## reconstructed clean monoclinic HfO2(001) in which each replaced O then gave way to 2 Cl, at 2.8 per nm², recoil ejection of Hf from the surface, kick along the outward normal to Hf, 4 Hf-O and 2 Hf-Cl bonds to the surface, 3.39 Å below the highest atom, 1.06 nm² cell at 0 K
r2SCAN+rVV10 on r2SCAN geometries results
remark: not checked against measurements
unrelaxed binding energy of Hf (cost of removal as a neutral atom, all atoms fixed): 24.15 eV